Compound  System  Functional  Remark  Result
adsorbed CH₃NCH₂ on the Si-terminated (011) facet of IrSi (axes chosen so that b < a < c)  -  rev-vdW-DF2  this method missed its lab check on binding energies  adsorption free energy in the harmonic approximation at 200 °C and 10 Pa -0.38 eV; adsorption free energy in the harmonic approximation at 300 °C and 10 Pa -0.11 eV; adsorption free energy in the harmonic approximation at 400 °C and 10 Pa 0.15 eV
alpha-AlF₃  tungsten at an interstitial site (Wᵢ)  HSE  a lower state may be missing; this method missed its lab check on levels  free-to-bound emission linewidth at 300 K (electron capture in charge state +3) 1.06 eV
Hf₀.₅Zr₀.₅O₂ in the antipolar Pbca phase with Ge substituting on 6.25% of cation sites and uncompensated V_O on 1.56% of O sites  fully relaxed, single Hf₁₅Zr₁₅Ge₂O₆₃ SQS  r2SCAN+rVV10  not checked against measurements  energy relative to the polar o-phase (Pca2_1) -9.2 meV per formula unit
gaseous Ni(PF3)4  10 Pa in 100 Pa N₂  unimolecular rate theory on PBE0-D3(BJ)  the same calculation in ωB97M-V missed its lab check on main-group rates  log10 of the upper limit to the total single-step unimolecular decomposition rate in s⁻¹ at 100 °C -0.3; log10 of the upper limit to the total single-step unimolecular decomposition rate in s⁻¹ at 200 °C 4.2; log10 of the upper limit to the total single-step unimolecular decomposition rate in s⁻¹ at 300 °C 6.2; log10 of the upper limit to the total single-step unimolecular decomposition rate in s⁻¹ at 400 °C 6.6; conservative (lower-bound) decomposition temperature, total one-step unimolecular rate of 0.01 s⁻¹ 70 °C